Calculated properties

Q: What does DFT-PBEsol give for Bi<sub>2</sub>InSbTe<sub>6</sub> (010) (space group Imm2, #44) (6.3-Å-thick slab)?
A: The mean distance to the nearest neighbour is 2.928 Å, the distance between the film's outermost nuclei is 3.702 Å and the shortest distance between two atoms is 2.834 Å.

Q: What does DFT-r2SCAN give for Hf<sub>6</sub>Al<sub>2</sub>N (111) (space group Fm-3m, #225) (10.0-Å-thick slab)?
A: The mean distance to the nearest neighbour is 2.396 Å, the distance between the film's outermost nuclei is 7.602 Å and the shortest distance between two atoms is 2.172 Å.

Task: estimate the DFT-r2SCAN result for TiNi<sub>2</sub>CuAl<sub>2</sub> (010) (space group Amm2, #38) (6.3-Å-thick slab).
Answer: mean distance to the nearest neighbour 2.490 Å, distance between the film's outermost nuclei 4.359 Å and shortest distance between two atoms 2.413 Å

Q: What does DFT-PBEsol give for the (100) surface of RhCo8 (space group I4/mmm) (14.9 Å film)?
A: The mean distance to the nearest neighbour is 2.405 Å, the distance between the film's outermost nuclei is 13.47 Å and the shortest distance between two atoms is 2.318 Å.

Q: What does DFT-HSE06 give for MgZn<sub>4</sub>Se<sub>5</sub> (100) (space group I-4, #82) (13.5-Å-thick slab)?
A: The mean distance to the nearest neighbour is 2.398 Å, the distance between the film's outermost nuclei is 13.38 Å and the shortest distance between two atoms is 2.257 Å.

Q: What does DFT-r2SCAN give for NbRhNi (100) (space group Amm2, #38) (17.3-Å-thick slab)?
A: The mean distance to the nearest neighbour is 2.584 Å, the distance between the film's outermost nuclei is 15.51 Å and the shortest distance between two atoms is 2.518 Å.

Q: What does DFT-r2SCAN give for Bi<sub>3</sub>TeSe<sub>3</sub> (010) (space group P2<sub>1</sub>/m, #11) (4.0-Å-thick slab)?
A: The mean distance to the nearest neighbour is 2.729 Å, the distance between the film's outermost nuclei is 2.674 Å and the shortest distance between two atoms is 2.643 Å.

Task: estimate the DFT-r2SCAN result for Ba<sub>2</sub>CuO<sub>4</sub> (001) (space group I4/mmm, #139) (12.8-Å-thick slab).
Answer: mean distance to the nearest neighbour 2.157 Å, distance between the film's outermost nuclei 10.22 Å and shortest distance between two atoms 1.884 Å